formula  symmetry  system  theory  remark  EA [eV]
Nd3Au3Bi4  I-43d  (100) surface, ending in half a plane of Nd2Au2 over 2 Bi, from the bulk band edges  r2SCAN+rVV10  4f levels left out  3.65